Computed values

Mo2 Pd1 V3 [#123]
functional: r2SCAN meta-GGA
reflectivity at 450 nm: 56 %
reflectivity at 550 nm: 62 %
reflectivity at 633 nm: 67 %
reflectivity at 650 nm: 68 %

NiAgAl2 [P4/mmm]
functional: r2SCAN meta-GGA
reflectivity at 450 nm: 59 %
reflectivity at 550 nm: 53 %
reflectivity at 633 nm: 55 %
reflectivity at 650 nm: 55 %

RhBiSb [P21/c]
functional: r2SCAN meta-GGA
reflectivity at 450 nm: 56 %
reflectivity at 550 nm: 55 %
reflectivity at 633 nm: 53 %
reflectivity at 650 nm: 53 %

In1 Mg1 Pt1 [#189]
functional: r2SCAN meta-GGA
reflectivity at 450 nm: 62 %
reflectivity at 550 nm: 73 %
reflectivity at 633 nm: 75 %
reflectivity at 650 nm: 76 %

Ba2 Ir1 Pd3 Sb4 [#115]
functional: r2SCAN meta-GGA
reflectivity at 450 nm: 35 %
reflectivity at 550 nm: 40 %
reflectivity at 633 nm: 47 %
reflectivity at 650 nm: 48 %

La1 Pd5 Sn1 [#123]
functional: r2SCAN meta-GGA
reflectivity at 450 nm: 54 %
reflectivity at 550 nm: 52 %
reflectivity at 633 nm: 55 %
reflectivity at 650 nm: 55 %

Mg3Fe3O8 [R-3m]
functional: r2SCAN+U
reflectivity at 450 nm: 17 %
reflectivity at 550 nm: 13 %
reflectivity at 633 nm: 11 %
reflectivity at 650 nm: 11 %

In1 Pt4 Zn3 [#139]
functional: r2SCAN meta-GGA
reflectivity at 450 nm: 45 %
reflectivity at 550 nm: 51 %
reflectivity at 633 nm: 57 %
reflectivity at 650 nm: 58 %

Cu1 In1 Te3 Zr1 [#63]
functional: r2SCAN+rVV10
reflectivity at 450 nm: 45 %
reflectivity at 550 nm: 48 %
reflectivity at 633 nm: 49 %
reflectivity at 650 nm: 49 %

C2 Ga2 Mo3 Ti1 [#156]
functional: r2SCAN meta-GGA
reflectivity at 450 nm: 49 %
reflectivity at 550 nm: 49 %
reflectivity at 633 nm: 49 %
reflectivity at 650 nm: 50 %

Cu4GaGe [Cmcm]
functional: r2SCAN meta-GGA
reflectivity at 450 nm: 61 %
reflectivity at 550 nm: 74 %
reflectivity at 633 nm: 74 %
reflectivity at 650 nm: 75 %

Au2 Bi8 Rh3 [#65]
functional: r2SCAN+rVV10
reflectivity at 450 nm: 56 %
reflectivity at 550 nm: 58 %
reflectivity at 633 nm: 60 %
reflectivity at 650 nm: 61 %

Al1 Mn1 V1 [#129]
functional: r2SCAN meta-GGA
reflectivity at 450 nm: 55 %
reflectivity at 550 nm: 53 %
reflectivity at 633 nm: 53 %
reflectivity at 650 nm: 52 %

Ir1 Pt1 Si2 [#26]
functional: r2SCAN meta-GGA
reflectivity at 450 nm: 44 %
reflectivity at 550 nm: 42 %
reflectivity at 633 nm: 40 %
reflectivity at 650 nm: 40 %

WMo2Ru5 [Fmm2]
functional: r2SCAN meta-GGA
reflectivity at 450 nm: 65 %
reflectivity at 550 nm: 64 %
reflectivity at 633 nm: 63 %
reflectivity at 650 nm: 63 %

Au2 Ge1 La2 Sn1 [#156]
functional: r2SCAN meta-GGA
reflectivity at 450 nm: 48 %
reflectivity at 550 nm: 48 %
reflectivity at 633 nm: 56 %
reflectivity at 650 nm: 57 %